Calculations on Mo2Si3C5 (Imm2) with PET-MAD-S 1.6 (machine-learned potential) yield a shear modulus (Hill average) of 80.40 GPa, a Young's modulus (Hill average) of 212.3 GPa, a Poisson's ratio (Hill average) of 0.320, a longitudinal speed of sound in a polycrystal of 7.860 km/s, a transverse speed of sound in a polycrystal of 4.042 km/s and an elastic Debye temperature of 599.7 K.
With rVV10, we obtain for In3SeF7 (P3m1) a shear modulus (Hill average) of 7.90 GPa, a Young's modulus (Hill average) of 20.66 GPa, an elastic constant C11 of 66.79 GPa, an elastic constant C12 of 23.63 GPa and an elastic constant C13 of 3.78 GPa.